- potassium bicarbonate in P2_1/c, #14: the static χ⁽²⁾, static, by perturbation theory largest zero-frequency second-harmonic coefficient d for co-polarized fields 0.00 pm/V, powder-averaged static SHG coefficient 0.00 pm/V
- GaZr2(PO4)3 in R-3c, #167: the static χ⁽²⁾, static, by perturbation theory largest zero-frequency second-harmonic coefficient d for co-polarized fields 0.00 pm/V, powder-averaged static SHG coefficient 0.00 pm/V
- plumboselite (Pb3O2(SeO3)): r2SCAN, static, by perturbation theory largest zero-frequency second-harmonic coefficient d for co-polarized fields 9.11 pm/V, powder-averaged static SHG coefficient 5.54 pm/V
- Na2H4Te2O7 in P-1: the static χ⁽²⁾, static, by perturbation theory largest zero-frequency second-harmonic coefficient d for co-polarized fields 0.00 pm/V, powder-averaged static SHG coefficient 0.00 pm/V
- Pb3O2(OH)Cl in Pmc2_1, #26: r2SCAN, static, by perturbation theory largest zero-frequency second-harmonic coefficient d for co-polarized fields 4.66 pm/V, powder-averaged static SHG coefficient 1.92 pm/V
- Cd2SiS4 in I-42m, #121: r2SCAN, static, by perturbation theory largest zero-frequency second-harmonic coefficient d for co-polarized fields 13.25 pm/V, powder-averaged static SHG coefficient 9.70 pm/V
- CdHSI in Pmn2_1, #31: r2SCAN, static, by perturbation theory largest zero-frequency second-harmonic coefficient d for co-polarized fields 15.64 pm/V, powder-averaged static SHG coefficient 8.70 pm/V
- Y2(CO3)2(SO4) in Fdd2, #43: r2SCAN, static, by perturbation theory largest zero-frequency second-harmonic coefficient d for co-polarized fields 4.03 pm/V, powder-averaged static SHG coefficient 2.65 pm/V